optB88-vdW predicts that Hf2ZrN (Cmmm) has a density of electronic states g(E) within roughly 0.2 eV on either side of the Fermi level of 0.474 states/eV per atom and a ⟨vF⟩ of 3.917 10⁵ m/s.